First-principles data

2H-CSi, initial structure: wurtzite
functional: hybrid DFT (HSE06)
remark: doubtful: it includes the strain energy of another functional's geometry
energy relative to the P3m1 structure: 2.55 meV/atom

AuBiPb (Fddd, No. 70)
functional: DFT (r2SCAN)
remark: doubtful
energy relative to the P3m1 structure: 36.35 meV/atom

ScAgSe2 (P212121)
functional: DFT (r2SCAN)
energy relative to the P3m1 structure: -3.23 meV/atom

HgPbSe2 (P-3m1, No. 164)
functional: WC
remark: doubtful: it includes the strain energy of another functional's geometry
energy relative to the P3m1 structure: 33.10 meV/atom

4H-SZn (P63mc, No. 186), initial symmetry P63mc
functional: DFT (PBEsol)
energy relative to the P3m1 structure: 0.81 meV/atom

zinc-blende CdS (F-43m, No. 216)
functional: DFT (PBEsol)
energy relative to the P3m1 structure: -0.14 meV/atom

B4 MgS, initial structure: wurtzite
functional: hybrid DFT (HSE06)
remark: doubtful: it includes the strain energy of another functional's geometry
energy relative to the P3m1 structure: -6.98 meV/atom

HfTaZr (I4mm)
functional: DFT (r2SCAN)
remark: doubtful
energy relative to the P3m1 structure: 53.07 meV/atom